First-principles data

| Compound | Symmetry | Method | Volume [Å³ per atom] |
|---|---|---|---|
| Ba6Hf3ZrO14 | Amm2 | MACE-MPA-0 (machine-learned potential) | 16 |